Calculations on LiRh intermetallic (P-6m2, no. 187) (-2% biaxial strain in the (0001) plane) with GGA-PBEsol yield a lowest optical phonon frequency at Γ (imaginary shown as negative) of 179.4 cm⁻¹. With GGA-PBEsol, we obtain for Bi1 Mg2 O12 Sb3 (Cmm2, no. 35) a cell volume per atom of 11.7 Å3/atom. Calculations on As1 Ba1 Ce1 Na1 O6 (F-43m, no. 216) (-1.5% biaxial strain in the (001) plane) with HSE yield a calculated band gap of 3.82 eV. Calculations on the zirconium tin sulfide ZrSn3S8 (R-3m, no. 166) (+0.8% uniaxial strain along [0001]) with HSE03 yield a calculated band gap of 1.29 eV.